## Co-Ti compound CoTi (Pm3̄m), carbon interstitial defect, under 1 bar each of CH4 and H2, if no compound forms
PBEsol on rescaled r²SCAN geometries results
remark: not checked against measurements; run without spin, though r2SCAN and PBEsol would make the crystal ferromagnetic; beyond the dilute limit, so only a formal value
log10 of the equilibrium concentration of dissolved C in atoms per host atom at 100 °C: 3.7
log10 of the equilibrium concentration of dissolved C in atoms per host atom at 400 °C: 4.4
log10 of the equilibrium concentration of dissolved C in atoms per host atom at 800 °C: 5.0

## amorphous gallium zinc oxide with an atomic Ga:Zn ratio of 2:1, O atom (bonded to 1 Ga and 2 Zn; 2.94 Å from the defect) at an O vacancy (charge +2; the missing O was bonded to 2 Ga and 1 Zn; nearest metals Ga at 1.9 Å, Ga at 2.2 Å, Zn at 2.5 Å, Ga at 3.4 Å and Ga at 3.5 Å)
LAK on r²SCAN geometries results
remark: such values missed their lab check; a learned potential made the glass
nuclear quadrupole coupling constant C_Q of ¹⁷O: 4.78 MHz

## interstitial O near the interface of amorphous Al2O3 on amorphous SiO2, 0.1 Å into the amorphous SiO2 from interface 2, bonded to 1 Al + 1 O at charge +1, bonded to 3 Al at charge -2
HISS results
remark: one site in one model; not converged with the cell's size; the same calculation in HSE06 missed its lab check
effective correlation energy U_eff at charge state 0: 0.73 eV

## amorphous In-Ga oxide (In:Ga = 1:2), O atom (neighbours Ga at 1.94 Å (which has 6 O), In at 2.19 Å (5 O), In at 2.22 Å (6 O), In at 2.27 Å (6 O); 2.46 Å from the defect) at interstitial H (charge -1; as H on metal; nearest metals In at 1.7 Å, In at 2.3 Å, Ga at 3.0 Å, In at 3.1 Å and Ga at 3.1 Å)
LAK ΔSCF on r²SCAN geometries results
remark: not checked against measurements; a learned potential made the glass; usually not the lowest form at this charge; without the cell's charged background, about 0.2 eV higher per unit of positive charge
EB(O 1s) − ⟨EB(O 1s, defect-free film)⟩: -0.92 eV